Simulation summary

At the PBEsol level, LaIr2GeSi in I4mm shows a bulk modulus B of 155 GPa.
According to r2SCAN, Ni3Tl2SeS in R3m has a bulk modulus B of 63 GPa.
At the MACE-MPA-0 (machine-learned potential) level, PtIn₇ in Fm3̄m, cubic shows a bulk modulus B of 51 GPa.
According to r2SCAN, CsPdO₆Br in P312, trigonal (in the CsPdO₆I lattice) has a bulk modulus B of 43 GPa.
At the PBEsol level, FeCo₂PtN in P4/mmm, tetragonal shows a bulk modulus B of 260 GPa.
At the MEAM (force field) level, MnFe₃ in P6₃/mmc, hexagonal shows a bulk modulus B of 160 GPa.
At the PBEsol level, CaLaAuSSe2 in Cmcm shows a bulk modulus B of 56 GPa.
At the r2SCAN level, FeCu₃ in I4/mmm, tetragonal (in the FeIr₃ lattice) shows a bulk modulus B of 64 GPa.
According to PBEsol, NiCrSb2 in P63/mmc (remark: not the ground state) has a bulk modulus B of 78 GPa.
At the PBEsol level, Ni5Cu in P-6m2 shows a bulk modulus B of 217 GPa.
According to r2SCAN, IrCo₅Al₆ in Cmmm, orthorhombic has a bulk modulus B of 206 GPa.
At the r2SCAN level, Ni₃AgCu₂Al₂ in Pmmm, orthorhombic shows a bulk modulus B of 168 GPa.
According to PET-OMat-S (machine-learned potential), Cr₂MoVN₄ in P3m1, trigonal (P3m1-type order, 4% pairs of dissimilar atoms) has a bulk modulus B of 296 GPa.
At the SevenNet-l3i5 (machine-learned potential) level, InB₄N₅ in I4̄, tetragonal shows a bulk modulus B of 256 GPa.
At the PET-OMAD-S (machine-learned potential) level, BiNiO₃ in R3c, rhombohedral shows a bulk modulus B of 141 GPa.
At the r2SCAN level, TaRh2Al5 in I4/mmm (at 6 GPa) shows a bulk modulus B of 189 GPa.
According to MACE-MPA-0 (machine-learned potential), Li3AgI4 in Pc has a bulk modulus B of 15 GPa.
At the PBEsol level, PbMgSn₂Te₄ in Cmmm, orthorhombic shows a bulk modulus B of 47 GPa.
According to LDA, CoTeBr in P3m1, trigonal has a bulk modulus B of 36 GPa.
According to MACE-MPA-0 (machine-learned potential), Mn₃FeZn₁₂ in Im3̄m, cubic has a bulk modulus B of 95 GPa.
According to PET-MAD-S 1.6 (machine-learned potential), ScAgTeSe in P2/m, monoclinic has a bulk modulus B of 55 GPa.
At the SevenNet-0 (machine-learned potential) level, LaMnSi2 in Cmcm shows a bulk modulus B of 99 GPa.
According to SevenNet-0 (machine-learned potential), In₃Ga₂P₃Sb₂ in Imm2, orthorhombic has a bulk modulus B of 47 GPa.
According to PBEsol, Mg4La4BiSb3O2 in Amm2 has a bulk modulus B of 70 GPa.
According to MACE-MPA-0 (machine-learned potential), TiAg2Al4 in R-3m has a bulk modulus B of 86 GPa.
According to MACE-MPA-0 (machine-learned potential), MnCu₁₄Sn in P4/mmm, tetragonal has a bulk modulus B of 123 GPa.
According to PBEsol, FrCrTe₂ in R3̄m, rhombohedral (in the FrCrSe₂ lattice) has a bulk modulus B of 83 GPa.
At the rVV10 level, C₆H₄Br₂O₂Te in Pc, monoclinic shows a bulk modulus B of 15 GPa.
At the PBEsol level, Cr₆C₅ in C2/m, monoclinic shows a bulk modulus B of 241 GPa.
According to PBEsol, CaPt2AlGa in P4/nmm has a bulk modulus B of 120 GPa.
At the PET-OMAD-S (machine-learned potential) level, La₅Ag₄Sn in P4/mmm, tetragonal (remark: doubtful: it relaxed to a cell whose proportions differ from the given one's by over 8%) shows a bulk modulus B of 54 GPa.
At the r2SCAN level, Zr3N4 in Pnma shows a bulk modulus B of 206 GPa. Measurements on Zr3N4 (cubic (c-Zr3N4), I-43d) find a bulk modulus of 219 GPa.